{"compound": "Pd interstitial in a-Mo2C", "system": "starting positions at the largest voids, after relaxation, mean over sites", "method": "PBEsol on r2SCAN geometries", "remark": "the same calculation in r2SCAN missed its lab check; a learned potential made the glass; other atoms move most in some hops; some hops don't start from their lowest state; single hops understate the barrier to diffusion", "minimum migration energy for one hop [eV]": 1.83, "E_sol at the TS of the minimum-barrier hop (vs. bulk Pd) [eV]": 3.09}
{"compound": "aqueous [Cu(C4H5NO4)(H2O)2]", "system": "square pyramidal, doublet, ligand bound by 1 amine N and 2 carboxyl O; ligand, in any protonation state: L-aspartate", "method": "ωB97M-V/SMD//B3LYP-D4 with no outer waters", "IAO charge on Cu [e]": 1.43, "intrinsic atomic orbital charge on the L-aspartate ligand [e]": -1.62, "mean q_IAO per H₂O ligand [e]": 0.09, "intrinsic atomic orbital (IAO) charge of the most positive hydrogen [e]": 0.440, "unpaired spin population on the Cu atom": 0.76}
{"compound": "N transfer from adsorbed CH3N to the Ni/Si-terminated NiSi(010) surface (unit cell with b < a < c) to give CH3* and N*", "method": "harmonic transition-state theory on rev-vdW-DF2", "remark": "this method missed its lab check on barriers", "log₁₀ of the forward rate constant kf (s⁻¹) at 200 °C": -4.3, "log₁₀ of the forward rate constant kf (s⁻¹) at 300 °C": -1.2, "log₁₀ of the forward rate constant kf (s⁻¹) at 400 °C": 0.9, "log10 of the reverse reaction rate per site in s⁻¹ at unit coverages and 300 °C": -5.5}
{"compound": "amorphous In-Ga-Zn-O (In:Ga:Zn = 3:2:1)", "system": "Ga atom (with a share of the trapped electrons; neighbours O at 1.85, 1.90 and 1.95 Å; nearest metal Ga at 2.44 Å; 1.77 Å from the defect) at an O vacancy (charge 0; the missing O was bonded to 2 In and 2 Ga; nearest metals Ga at 1.7 Å, Ga at 1.8 Å, In at 2.0 Å, In at 2.4 Å and In at 3.5 Å)", "method": "LAK ΔSCF on r2SCAN geometries", "remark": "not checked against measurements; a learned potential made the glass; includes a lasting rearrangement of the glass", "Ga 2p BE shift vs. mean Ga BE of the defect-free film [eV]": -0.04}
{"compound": "the gas-phase oxidative addition WCp2 + HF → WHCp2F", "method": "transition-state theory with Eckart tunneling on PBE0-D3(BJ)//ωB97X-D3(BJ)", "remark": "the same calculation in ωB97M-V missed its lab check on rates; needs a change of spin, so may be far slower; may be far slower at low pressure; a path in another spin may be far faster; strong spin-orbit coupling is left out", "log10 of the high-pressure rate constant k∞ (cm³ molecule⁻¹ s⁻¹) on the triplet potential energy surface at T = 100 °C": -21.4, "log10 of the high-pressure rate constant k∞ (cm³ molecule⁻¹ s⁻¹) on the triplet potential energy surface at T = 200 °C": -19.6, "log10 of the high-pressure rate constant k∞ (cm³ molecule⁻¹ s⁻¹) on the triplet potential energy surface at T = 300 °C": -18.3, "log10 of the high-pressure rate constant k∞ (cm³ molecule⁻¹ s⁻¹) on the triplet potential energy surface at T = 400 °C": -17.4}
{"compound": "quartz (silica)", "space_group": "P3_221", "system": "Sn_Si-K_i complex, q = +1", "method": "r²SCAN", "remark": "such values missed their lab check", "initial-state ΔBE(O 1s) vs. defect-free crystal (single atom at r = 3.4 Å from defect center) [eV]": 0.95, "initial-state ΔBE(O 1s) vs. defect-free crystal (single atom at r = 3.5 Å from defect center) [eV]": 1.08, "Si 2p binding energy shift from the defect-free crystal in the initial-state approximation, for one atom 3.7 Å from the defect centre (lower value of 2 site types at this distance) [eV]": 0.92, "initial-state Si 2p core-level binding energy shift relative to the pristine crystal for an atom 3.7 Å from the defect center (higher value of 2 inequivalent site types at that distance) [eV]": 1.07, "initial-state ΔBE(O 1s) vs. defect-free crystal (single atom at r = 3.7 Å from defect center) [eV]": 1.19, "initial-state ΔBE(O 1s) vs. defect-free crystal (single atom at r = 4.1 Å from defect center) [eV]": 0.99}
{"compound": "freestanding (010)-oriented antipolar Pbca ZrO2 thin film with a thickness of 5 cation layers", "system": "pristine surface, indexed using lattice parameters 10.1, 5.3 and 5.1 Å", "method": "PBEsol on r2SCAN+rVV10 geometries", "remark": "not checked against measurements; it may have no barrier to the lower form; only metastable", "surface energy per unit area (mean of both faces) [J m-2]": 1.6, "total energy relative to the bulk m-phase (P21/c) [meV per cation]": 545.2, "magnitude of the vacuum potential step across the slab [eV]": 0.00}
{"compound": "thermal ALD of CoAl on Al/Co-terminated CoAl(110) from Co(Me-amd)2, then Al(N(CH3)2)3, then H2", "system": "doses: 10 Pa for 2 s then 100 Pa for 10 s then 100 Pa for 10 s, with 5 s purges, Me-amd: N,N'-dimethylacetamidinate", "method": "a mean-field microkinetic model on rev-vdW-DF2 (worse than guessing on published processes)", "remark": "this model missed its lab check; the window may not be saturated; the model has no sink for the precursor's carbon, so any that stays limits growth; rests on which adsorbates are assumed to crowd each other; the precursor may go on decomposing, so the real window may end far lower; the film may be impure", "bottom of the ALD process temperature window, scan of 50–400 °C [°C]": 375}
{"compound": "aqueous [Hf(C5H7NO4)(OH)2(H2O)2]", "system": "pentagonal bipyramidal, singlet, ligand bound by 1 amine N and 2 carboxyl O; ligand, in any protonation state: L-glutamate", "method": "B3LYP-D4/C-PCM with 12 explicit outer waters", "average Hf–O bond distance for coordinated carboxy groups [Å]": 2.163, "mean length of the Hf–N bonds to the ligand's amine donors [Å]": 2.389, "Hf–O(H) bond length (avg.) [Å]": 2.066, "average Hf–OH₂ bond length [Å]": 2.247, "nHB donated to outer-shell waters": 6, "number of H-bonds accepted from outer-shell waters": 7}
{"compound": "zincblende cadmium telluride", "system": "point defect Sb_Cd, N↑ − N↓ equivalent to 0 μB at q = +1 and 1 μB at q = 0", "method": "HISS", "remark": "from an extrapolated curve; such values missed their lab check", "energy released on relaxing charge state 0 from the equilibrium geometry of charge state +1 to its own [eV]": 0.79}
{"compound": "Al5Mo", "space_group": "R-3c", "system": "interstitial N next to a vacancy of Al, vacancy on the 18e Al site", "method": "r²SCAN", "remark": "not checked against measurements; probably only metastable against splitting into two defects", "defect formation energy relative to the lowest-energy N site at the Al-rich limit where a native defect becomes spontaneous [eV]": 1.54, "defect formation energy relative to the lowest-energy N site at the Mo-rich limit where a native defect becomes spontaneous [eV]": 0.99, "defect formation energy relative to the lowest-energy N site, with chemical potentials halfway between their extremes [eV]": 1.27}
{"compound": "beta-gallium oxide", "space_group": "C2/m", "system": "point defect C_O, charge -1, spin 1/2, on the O site with 3 Ga at a mean 1.87 Å, about Cs symmetry, nucleus: Ga with 1 C at 1.87 Å and 3 O at 1.87 to 1.91 Å, 1.87 Å from the atom with the most spin, mean of 2 alike", "method": "r2SCAN on HSE06 geometries", "CQ(⁶⁹Ga) [MHz]": -45.0, "integrated spin magnetization in the atom's Voronoi volume [electrons]": 0.012}
{"compound": "RhSi (rhodium silicide)", "space_group": "P2_13", "system": "B20 structure, tension along [111], transverse stresses relaxed", "method": "RPBE", "true axial stress σt under 27.5% tensile strain [GPa]": 17.3}
{"compound": "(001)-oriented polar orthorhombic Hf0.5Zr0.5O2 (space group Pca2_1) between short-circuited oxygen-terminated RuO2(100) electrodes", "system": "8 cation planes thick, ordered alloy, rutile RuO2 strained to fit the film, abrupt single-domain model, polarization counted from cubic fluorite, with 1/2 H added for each outermost cation at its top interface, polarized away from the top interface", "method": "LDA on r2SCAN+rVV10 geometries", "remark": "the same calculation in HSE06 missed its lab check; sensitive to spin", "electron injection barrier at the electrode from which the polarization points away [eV]": 2.61, "Schottky barrier for electrons ΦBn (P toward the contact) [eV]": 1.60, "Φp (P pointing away from the interface) [eV]": 1.36, "φBp at the interface where P points from the film into the electrode [eV]": 2.36}
{"compound": "oxygen interstitial near the heterointerface of an amorphous HfO2 film on amorphous SiO2", "system": "3.4 Å from interface 2 in a-HfO2, bonded to 2 O for q = +2 and to 4 Hf for q = -2", "method": "HSE", "remark": "one site in one model; a metastable level; not converged with the cell's size; its depth differs with its charge; this method missed its lab check", "(+2/+1) charge transition level above the VBM of amorphous HfO2 [eV]": 1.32, "thermodynamic transition level (+2/+1), energy below the conduction band minimum of amorphous HfO2 [eV]": 4.24, "(+2/+1) charge transition level above the VBM of amorphous SiO2 [eV]": 1.84, "thermodynamic transition level (+2/+1), energy below the conduction band minimum of amorphous SiO2 [eV]": 5.63}
{"compound": "alpha-Al2O3", "space_group": "R-3c", "system": "Hf on Al's site next to Hf on Al's site, in its lowest form at each charge", "method": "HSE", "remark": "not checked against measurements", "relaxation volume for q = -1, EF at the VBM [Å³]": 25.4, "relaxation volume for q = -1, EF at the CBM [Å³]": 17.2}